Calculated properties

formula, case, theory, remark, result
CHCHO* fragmentation step giving HCO* + CH* on an Pt(111) slab, -, harmonic transition-state theory on rev-vdW-DF2, this method missed its lab check on barriers, "log10(k1/s⁻¹), forward step, T = 200 °C 4.9; log10(k1/s⁻¹), forward step, T = 300 °C 6.3; log10(k1/s⁻¹), forward step, T = 400 °C 7.3; log10 kb (s⁻¹ per site, unit coverages) at 300 °C -0.2"
cyclo[CH(O)CH₂CH₂CHCHCH]_ads → cyclo[CCHCH(O)CH₂CH₂CH]_ads + H_ads at the ruthenium (0001) surface, -, harmonic transition-state theory on r2SCAN+rVV10//rev-vdW-DF2, the same calculation in rev-vdW-DF2 missed its lab check on barriers, "log10(k1/s⁻¹), forward step, T = 200 °C 8.5; log10(k1/s⁻¹), forward step, T = 300 °C 9.4; log10(k1/s⁻¹), forward step, T = 400 °C 9.9; log10 kb (s⁻¹ per site, unit coverages) at 300 °C 8.6"
Ir(CO)₃* fragmentation step giving Ir(CO)₂* + CO* on an Ir(211) slab, -, harmonic transition-state theory on rev-vdW-DF2, this method missed its lab check on barriers, "log10(k1/s⁻¹), forward step, T = 200 °C 12.1; log10(k1/s⁻¹), forward step, T = 300 °C 12.3; log10(k1/s⁻¹), forward step, T = 400 °C 12.4; log10 kb (s⁻¹ per site, unit coverages) at 300 °C 5.9"
β-Mo₂N(001) surface reaction MoO₂(NH₂)Cl₂(ad) + H(ad) → MoO₂(NH₂)Cl(ad) + HCl(ad) (Mo/N termination), -, harmonic transition-state theory on RPBE//rev-vdW-DF2, "close to its periodic image, so may depend on the cell's size; only an estimate, as no saddle converged", "log10(kf/s⁻¹) at 200 °C, per site at unit coverages -4.9; log10(kf/s⁻¹) at 300 °C, per site at unit coverages -1.5; log10(kf/s⁻¹) at 400 °C, per site at unit coverages 0.9; log10 kb (s⁻¹ per site, unit coverages) at 300 °C 5.5"
dissociation of cyclo[CCHCHCHCHCH]* into cyclo[CCCHCHCHCH]* and H* on Si-terminated C54-TiSi₂(111), -, harmonic transition-state theory on rev-vdW-DF2, this method missed its lab check on barriers, "log10(k1/s⁻¹), forward step, T = 200 °C 1.1; log10(k1/s⁻¹), forward step, T = 300 °C 3.2; log10(k1/s⁻¹), forward step, T = 400 °C 4.6; log10 kb (s⁻¹ per site, unit coverages) at 300 °C 1.6"
elementary step CH₂C(O)CHCHCHCH* + O* → CH₂C(O)CHCCHCH* + OH* on Rh(111), -, harmonic transition-state theory on RPBE//rev-vdW-DF2, -, "log10(kf/s⁻¹) at 200 °C, per site at unit coverages -2.1; log10(kf/s⁻¹) at 300 °C, per site at unit coverages 0.6; log10(kf/s⁻¹) at 400 °C, per site at unit coverages 2.6; log10 kb (s⁻¹ per site, unit coverages) at 300 °C 2.5"
surface decomposition of CH₃N(CH₃)CHCH(CH₃)O* to CH₃N(CH₂)CHCH(CH₃)O* + H* on the Si termination of NiSi₂(111), -, harmonic transition-state theory on RPBE//rev-vdW-DF2, no saddle was found on the path, "log10(k1/s⁻¹), forward step, T = 200 °C 4.4; log10(k1/s⁻¹), forward step, T = 300 °C 6.0; log10(k1/s⁻¹), forward step, T = 400 °C 7.1; log10 kb (s⁻¹ per site, unit coverages) at 300 °C 4.8"
reaction Al(acac)Cl* → Al(acac)* + Cl* on Al-terminated θ-CuAl2(001), acac: acetylacetonate, harmonic transition-state theory on r2SCAN+rVV10//rev-vdW-DF2, the same calculation in rev-vdW-DF2 missed its lab check on barriers; the surface itself rearranges, "log10(k1/s⁻¹), forward step, T = 200 °C 3.0; log10(k1/s⁻¹), forward step, T = 300 °C 4.7; log10(k1/s⁻¹), forward step, T = 400 °C 6.0; log10 kb (s⁻¹ per site, unit coverages) at 300 °C 12.2"